Calculated properties

crystal, symmetry, case, theory, result
intermetallic LaTa2Ir2, I4/mmm, "Ir-site Ni (Ni_{Ir}), 25% Ni", r2SCAN, electronic density of states near the Fermi level (within about 0.4 eV) 0.691 states/eV per atom
AgRb2Br3Cl, Amm2, "neutral vacant Rb site (Va_{Rb}), 28-atom cell", r2SCAN, electronic density of states near the Fermi level (within about 0.4 eV) 0.356 states/eV per atom
BaCaLa, P4/nmm, "neutral Ca-on-La antisite, 24-atom cell", AM05, electronic density of states near the Fermi level (within about 0.4 eV) 1.384 states/eV per atom
intermetallic TiCu2Ga, Fm-3m, -, LDA, electronic density of states near the Fermi level (within about 0.4 eV) 0.449 states/eV per atom
intermetallic RuPtAl4, R-3m, "neutral Ru on the Al site (Ru_{Al}) (4-fold site), 24-atom cell", MS2, electronic density of states near the Fermi level (within about 0.4 eV) 0.520 states/eV per atom
TaNbC2, P-1, -, HSE03, electronic density of states near the Fermi level (within about 0.4 eV) 0.298 states/eV per atom
intermetallic Hf3Rh2In3, P-62m, "Rh-site Ir (Ir_{Rh}), 1 in 6", GAM, electronic density of states near the Fermi level (within about 0.4 eV) 0.569 states/eV per atom
radium scandium tungsten oxide Ra2ScWO6, Fm-3m, "neutral vacant Ra site (Va_{Ra}), 40-atom cell", HSE06, electronic density of states near the Fermi level (within about 0.4 eV) 0.194 states/eV per atom
hafnium niobium carbide Hf2Nb2C3, P-1, -, HSE12s, electronic density of states near the Fermi level (within about 0.4 eV) 0.263 states/eV per atom
Ru2SrBGe2, P4/mmm, "Sr-site Ba (Ba_{Sr}), 1 in 4", r²SCAN+SOC, electronic density of states near the Fermi level (within about 0.4 eV) 0.380 states/eV per atom
IrAl6Si2, P31m, -, HSE06, electronic density of states near the Fermi level (within about 0.4 eV) 0.179 states/eV per atom
Al2Zr2Si2C5, R-3m, -, r2SCAN, electronic density of states near the Fermi level (within about 0.4 eV) 0.127 states/eV per atom
intermetallic Mg2PdAu4Zn, P4/mmm, "neutral Pd on the Au site (Pd_{Au}), 32-atom cell", r²SCAN+SOC, electronic density of states near the Fermi level (within about 0.4 eV) 0.301 states/eV per atom
HfV3C4, R-3m, -, r2SCAN, electronic density of states near the Fermi level (within about 0.4 eV) 0.452 states/eV per atom
intermetallic Au4MgIn7, Amm2, middle pair, PBEsol, electronic density of states near the Fermi level (within about 0.4 eV) 0.325 states/eV per atom; E(pair) − E(isolated defects) -0.023 eV
Ti2CN, P-1, -, MS-PBEl, electronic density of states near the Fermi level (within about 0.4 eV) 0.302 states/eV per atom
intermetallic Ba3Mg2In7, R-3m, -, HSE06, electronic density of states near the Fermi level (within about 0.4 eV) 0.399 states/eV per atom
TaCoAl5, P4/mmm, "Ir substituting for Co, 1 in 4", TM, electronic density of states near the Fermi level (within about 0.4 eV) 0.475 states/eV per atom
intermetallic BaMgAu, P31m, "neutral interstitial Mg (Mg_{i}), 27-atom cell", r2SCAN, electronic density of states near the Fermi level (within about 0.4 eV) 0.588 states/eV per atom
CoNi2InSb, P-6m2, -, SCAN, electronic density of states near the Fermi level (within about 0.4 eV) 0.780 states/eV per atom
calcium zinc oxide Ca3ZnO, R-3m, "O-site N (N_{O}), 1 in 7", r2SCAN, electronic density of states near the Fermi level (within about 0.4 eV) 0.542 states/eV per atom
intermetallic PtAgCuAl9, P4mm, -, rev-vdW-DF2, electronic density of states near the Fermi level (within about 0.4 eV) 0.293 states/eV per atom
La4GePTe2, P2/m, "neutral Te on the Ge site (Te_{Ge}), 32-atom cell", HISS, electronic density of states near the Fermi level (within about 0.4 eV) 0.309 states/eV per atom
intermetallic AuCuSn3, P-1, "neutral vacant Sn site (Va_{Sn}) (5-fold site), 30-atom cell", HSE06, electronic density of states near the Fermi level (within about 0.4 eV) 0.358 states/eV per atom
Ni3In7, Im-3m, "Mg substituting for In (4-fold site), 1 in 28", HSEsol, electronic density of states near the Fermi level (within about 0.4 eV) 0.225 states/eV per atom
CuAu I, -, "Cu-site Ti (Ti_{Cu}), 1 in 16", r²SCAN+SOC, electronic density of states near the Fermi level (within about 0.4 eV) 0.329 states/eV per atom
niobium tungsten sulfide NbWS4, Cm, -, rVV10, electronic density of states near the Fermi level (within about 0.4 eV) 0.378 states/eV per atom
rock-salt uranium arsenide, -, "neutral vacant As site (Va_{As}), 32-atom cell", PBEsol, electronic density of states near the Fermi level (within about 0.4 eV) 2.929 states/eV per atom; near-E_F spin polarization 69.74 %; total magnetic moment per cell 37.35 μB; largest local magnetic moment (spin contribution) 2.051 μB
intermetallic V7Cr, I4/mmm, -, HSE06, electronic density of states near the Fermi level (within about 0.4 eV) 1.159 states/eV per atom
intermetallic Ru5Ir3AgCu, P3m1, "Ir-site Pd (Pd_{Ir}) (site 1 of 3), 16.7% Pd", OFR2, electronic density of states near the Fermi level (within about 0.4 eV) 1.036 states/eV per atom; near-E_F spin polarization 0.69 %; total magnetic moment per cell 1.504 μB; largest local magnetic moment (spin contribution) 0.716 μB
Sc5P4O, I4, "Sc-site Ta (Ta_{Sc}) (13-fold site), 5% Ta", r2SCAN, electronic density of states near the Fermi level (within about 0.4 eV) 0.269 states/eV per atom
ruthenium, -, -, BLYP, electronic density of states near the Fermi level (within about 0.4 eV) 0.808 states/eV per atom